Calculated properties

Formula & Space group & System & Theory & Remark & Result \\
\hline
amorphous 1:1:2 indium-gallium-zinc oxide & - & In atom (with a share of the trapped electrons; neighbours O at 2.13, 2.18, 2.22 and 2.25 Å; nearest metal Ga at 2.86 Å; 1.76 Å from the defect) at an O vacancy (charge 0; the missing O was bonded to 1 In, 1 Ga and 1 Zn; nearest metals Ga at 1.4 Å, In at 1.8 Å, Zn at 2.4 Å, Zn at 3.2 Å and Zn at 3.3 Å) & r²SCAN & not checked against measurements; a learned potential made the glass; with the core hole its sign may differ & initial-state In 1s core-level shift (CLS) from the mean In binding energy in the defect-free film 0.38 eV; initial-state chemical shift of the In 1s XPS binding energy from the same atom's defect-free value 0.43 eV \\
freestanding Hf0.5Zr0.5O2 membrane with (010) faces and 6 cation layers, derived from the antipolar orthorhombic Pbca polymorph & - & indexing cell: 10.0 × 5.2 × 5.1 Å, cation order: alternating Hf/Zr planes, biaxial strain: -3%, adsorbates: none & one-shot HSE06 on r2SCAN+rVV10 orbitals and geometries & not checked against measurements; the k-mesh can miss a band edge & average bulk-based EA of the two surfaces 3.23 eV \\
wurtzite Zn0.67Mg0.33O with Ti on 2.08% of the cation sites and compensating vacancies on 2.08% of the cation sites & - & stress-free, one quasi-random Zn30Mg16TiO48 cell & r²SCAN & not checked against measurements & cell length a 3.258 Å; cell length c 5.160 Å \\
gaseous InCl(NMe3) & - & name: chloro(trimethylamine)indium & binary-encounter-Bethe (BEB) theory on Hartree-Fock orbitals with an ωB97M-V threshold & not checked against measurements & rate coefficient for ionization by electron impact (Maxwell–Boltzmann distribution, k_BT_e = 2 eV) 7.4e-16 m³/s; rate coefficient for ionization by electron impact (Maxwell–Boltzmann distribution, k_BT_e = 3 eV) 4.8e-15 m³/s; rate coefficient for ionization by electron impact (Maxwell–Boltzmann distribution, k_BT_e = 5 eV) 2.7e-14 m³/s; rate coefficient for ionization by electron impact (Maxwell–Boltzmann distribution, k_BT_e = 10 eV) 1.3e-13 m³/s \\
the gas-phase ion-pair formation e⁻ + SiH(NHtBu)2 → SiH(NHtBu)⁻ + NHtBu⁺ (rearranged) + e⁻ & - & - & B2GP-PLYP-D3(BJ)//ωB97X-D3(BJ) & not checked against measurements & 0 K thermochemical limit for the reaction 7.49 eV \\
a-TiO2 slab with 4.1 surface OH per nm² & - & reaction Ru(tmm)(CO)3 → Ru(tmm)(CO)2* + CO (Ru(tmm)(CO)3 = tricarbonyl(trimethylenemethane)ruthenium) at a full inhibitor layer of bis(dimethylamino)dimethylsilane (bound by SiMe2(NMe2)2 + H* → SiC4H12N* + C2H7N; 2.0 per nm²), lateral cell area: 1.46 nm² & optB88-vdW//r2SCAN+rVV10 & not checked against measurements; one patch of a glass that a learned potential made & apparent activation energy relative to the separated reactants 1.08 eV; transition-state energy relative to the adsorbed state 1.87 eV; inhibitor-induced shift in transition-state energy (inhibited minus uninhibited surface, each at its best site) 0.36 eV; E(adsorbed products) − E(separated reactants) 0.86 eV; energy of the separated products relative to the separated reactants 1.16 eV \\
ionizing electron–Mo(OH)3 collision producing Mo(OH)2 + OH⁺ + 2e in the gas phase & - & - & CCSD(T)//ωB97X-D3(BJ) & not checked against measurements & 0 K thermochemical limit for the reaction 17.38 eV \\
orthorhombic CuS2 & Pnnm, no. 58 & monocrystalline, zero surface specularity, mean over crystallographic orientations & r2SCAN + a Boltzmann size-effect model & not checked against measurements; its bulk resistivity comes from a calculation that missed its lab check & electrical resistivity as a 5 nm thin film at 295 K 35.1 μΩ cm; electrical resistivity as a 10 nm thin film at 295 K 28.6 μΩ cm; electrical resistivity as a 20 nm thin film at 295 K 25.3 μΩ cm; electrical resistivity as a 50 nm thin film at 295 K 23.5 μΩ cm \\
amorphous Al2O3 with 7.2 OH per nm² & - & reaction O-H* + Mo(MeCp)(CO)2(NO) → O-Mo(CO)2(NO)* + MeCpH (Mo(MeCp)(CO)2(NO) = dicarbonyl(methylcyclopentadienyl)(nitrosyl)molybdenum), 1.11 nm² cell, gas at 10 Pa & transition-state theory on rev-vdW-DF2//r2SCAN+rVV10 & this method missed its lab check on sticking probabilities; a higher saddle may lie on the way; crowded by its periodic images; one patch of a glass that a learned potential made; the slab has a lower form; with estimated vibrations & Arrhenius activation energy of the reaction from the adsorbed state at 250 °C 1.13 eV; lg(k/s⁻¹) for the reaction starting from the adsorbed state, 250 °C 1.5; base-10 logarithm of the reverse rate coefficient in s⁻¹ at 250 °C 10.7; log10 of the reactive sticking coefficient at 250 °C -9.2 \\
bare W(110) & - & reaction [C2H3O2]* + Hf(MeCp)2Me(OMe) → Me* + [C2H3O2]Hf(MeCp)2(OMe)* (Hf(MeCp)2Me(OMe) = methoxo(methyl)bis(methylcyclopentadienyl)hafnium) at a full inhibitor layer of acetic acid (bound by AcOH → C2H3O2* + ½ H2; 7.4 per nm²), less one molecule per cell,, 1.48 nm² cell & rev-vdW-DF2//r2SCAN+rVV10 & not checked against measurements; from a constrained structure, not a true saddle & apparent activation energy relative to the separated reactants 4.53 eV; transition-state energy relative to the adsorbed state 4.98 eV \\
pristine NiAl(110) & - & surface Al atom (bonded to 6 Ni and 2 Al, and to N of the adsorbate; 0.2 Å above the adsorbate-free surface's top heavy atom) beside intact adsorbed pyridine, surface coverage 1.08 nm⁻² & r2SCAN ΔSCF on r2SCAN+rVV10 geometries & its lab check passed, but had no case like this; its calibration, in a metal, may not carry over & binding energy E_b of the aluminum 2p3/2 level with respect to the Fermi energy after calibration to one experimental line 72.73 eV \\
non-crystalline InGaZnO4 formed by cooling at 3 kelvin per picosecond & - & O atom (bonded to 1 In, 1 Ga and 2 Zn at 1.87 to 2.27 Å), pristine, quenched model 3 & r2SCAN with semicore states & such values missed their lab check; a learned potential made the glass & electric quadrupole coupling constant C_Q of the O-17 nucleus 2.23 MHz \\
ZrCp(NMe2)3 adsorbed on Si(100)-(2×1), with one OH and one H on each dimer, and every OH on the same side of the row & - & coverage 0.85 per nm², intact & r2SCAN+rVV10 & at best metastable, as a reacted form is lower in r2SCAN+rVV10 & shortest H-bond distance r(H···N), surface O-H donor 1.53 Å; largest change in zirconium-nitrogen bond length on adsorption 0.098 Å; largest change in zirconium-carbon bond length on adsorption -0.043 Å; largest change in carbon-nitrogen bond length on adsorption 0.013 Å \\
hydroxylated α-cristobalite SiO2(101) (single silanols, 4.9 OH/nm²) & - & O atom (in a molecule with no bond to the surface; bonded to C and Si; one of 2 alike) of intact adsorbed (3-aminopropyl)triethoxysilane, surface coverage 0.61 nm⁻² & PBEsol ΔSCF on r2SCAN+rVV10 geometries & its lab check passed, but had no case like this & O 1s core ionization energy (relative to the vacuum level of the surface with no adsorbate, calibrated using one experimental peak) 537.52 eV; O 1s core-level shift with respect to the substrate line -0.42 eV \\
amorphous 5:1:3 indium-gallium-zinc oxide & - & O atom (bonded to 2 In, 1 Ga and 1 Zn at 1.93 to 2.37 Å), pristine, quenched model 4 & HSE06 on r2SCAN geometries & such values missed their lab check; a learned potential made the glass & electric quadrupole coupling constant C_Q of the O-17 nucleus -2.11 MHz \\
gaseous CoCl2Br⁻ & - & anion of: bromodichlorocobalt & ωB97M-V//ωB97X-D3(BJ) & - & ground-state 2S + 1 value 4 \\